With r2SCAN meta-GGA, we obtain for Cs4Ca3H10 (space group I4/mmm) a dNN(Ca–H) of 2.29 Å and a dNN(Cs–H) of 3.16 Å.
Calculations on Ca3Mg7Al2 (space group R-3m) with r2SCAN meta-GGA yield a dNN(Mg–Al) of 2.89 Å, a dNN(Mg–Mg) of 3.02 Å, a dNN(Ca–Al) of 3.51 Å and a dNN(Ca–Mg) of 3.57 Å.
Calculations on La3Pt3Ge (space group C2/m) with r2SCAN meta-GGA yield a dNN(Pt–Ge) of 2.50 Å, a dNN(Pt–Pt) of 2.92 Å, a dNN(La–Pt) of 3.02 Å and a dNN(La–Ge) of 3.13 Å.
With r2SCAN meta-GGA, we obtain for CeCuTeS (space group P21/c) a dNN(Cu–S) of 2.29 Å, a dNN(Cu–Te) of 2.63 Å and a dNN(Ce–S) of 2.85 Å.
With r2SCAN meta-GGA, we obtain for LaCuAu4Ga2 (space group R-3m) a dNN(Au–Ga) of 2.64 Å, a dNN(Cu–Au) of 2.66 Å and a dNN(La–Au) of 3.15 Å.
With r2SCAN meta-GGA, we obtain for WRuPd (space group Cmcm) a dNN(W–Ru) of 2.68 Å and a dNN(Pd–Pd) of 2.69 Å.
Calculations on Zr3SBr7 (space group P3m1) with r2SCAN+rVV10 yield a dNN(Zr–S) of 2.51 Å and a dNN(Zr–Br) of 2.67 Å.
Calculations on RbMoO2F3 (space group Imma) with r2SCAN meta-GGA yield a dNN(Mo–O) of 1.70 Å, a dNN(Mo–F) of 1.91 Å and a dNN(Rb–O) of 2.88 Å.
With r2SCAN+rVV10, we obtain for CuAlCOCl4 (space group P-1) a dNN(C–O) of 1.13 Å, a dNN(Cu–C) of 1.80 Å and a dNN(Al–Cl) of 2.10 Å.
With r2SCAN meta-GGA, we obtain for LiBa2PtO6 (space group Fm-3m) a dNN(Pt–O) of 1.92 Å, a dNN(Li–O) of 2.13 Å and a dNN(Ba–O) of 2.87 Å.
With r2SCAN meta-GGA, we obtain for Ag2SnF8 (space group C2/m) a dNN(Sn–F) of 1.97 Å and a dNN(Ag–F) of 2.02 Å.
Calculations on LiGd2RuO6 (space group P21/c) with r2SCAN meta-GGA yield a dNN(Ru–O) of 1.95 Å, a dNN(Li–O) of 2.04 Å and a dNN(Gd–O) of 2.28 Å.